[PBEsol+D3(BJ)] cadmium mercury zinc selenide CdHgZn2Se4 (space group Pm): harmonic mean of the directional hole effective masses = 0.142 m0
[mBJ] Ga2In3P4As (space group Cm), neutral Cu in an interstitial position (Cu_i), 30-atom cell: calculated widest gap in the density of states around EF = 1.361 eV, calculated E_gap (HOMO-LUMO) = 0.000 eV
[MACE-MPA-0 (machine-learned potential)] Sc2AsSe (space group R-3m): formation energy per atom = -1.54 eV/atom
[hybrid DFT (HSE06)] intermetallic RhSn2, film, in (101) orientation,, about 11 Å thick, with Ge for the outermost Sn: workfunction = 4.52 eV
[PBEsol+D3(BJ)] Sn2S3Se (space group P-1), two-dimensional structure, 2 layers: me* = 0.34 m0
[DFT (r2SCAN)] CuBS2 (space group I-42d), Mn substituting for Cu, 1 in 8: ΔE_sub = 0.71 eV
[OFR2] PbSiGe16C2 (space group Pm): calculated band gap = 0.00 eV
[hybrid DFT (HSE06)] zirconium palladium indium antimonide Zr2Pd2InSb (space group I-42d), Ir at the Pd position (IrPd), 1 in 8: calculated E_gap (HOMO-LUMO) = 0.000 eV
[evGW0@r2SCAN] barium gold tin sulfide BaAu2SnS4 (space group I222): calculated band gap = 2.22 eV
[DFT (r2SCAN)] BaRh2Zn (space group R3m), (11-20) surface, 10.9 Å film: average nearest-neighbour interatomic distance = 2.625 Å, z_max − z_min of the slab's atomic positions = 9.158 Å, minimum interatomic distance = 2.454 Å
[DFT (PBEsol)] Y3Au5 (space group P-62m), (10-10) surface, 12.6 Å film: surface energy σ = 1.36 J m-2
[DFT (PBEsol)] intermetallic Y3Zn4Al7 (space group C2/m), Mg at the Zn position (MgZn) (9-fold site), 1 in 12: DOS near EF (about ±0.4 eV) = 0.362 states/eV per atom
[vdW-DF2] K2Na2PdPtAs4 (space group C2/m): harmonic mean of the directional hole effective masses = 0.378 m0, mixing enthalpy with respect to Cmcm KNaPdAs2 and Cmcm KNaPtAs2 = -1.591 meV atom⁻¹
[DFT (PBEsol)] ε-FeSi (space group P213), Sn at the Fe position (SnFe), 1 in 16 (remark: doubtful): ΔE_sub = 3.85 eV
[DFT (PBEsol)] cadmium zinc selenide Cd2ZnSe3 (space group Cmc21), (110) surface, 12.3 Å film: surface energy σ = 0.31 J m-2
[MACE-MPA-0 (machine-learned potential)] Sr5Se4Te (space group I4/m): lowest zone-centre optic mode frequency (negative when imaginary) = 62.09 cm-1